ordered Mg2.5Cd0.5Ga in Amm2 by LDA (remark: doubtful: it includes the strain energy of another functional's geometry) => E_mix (ref. Mg3Ga and Cd3Ga, both Cmcm) -25.85 meV atom⁻¹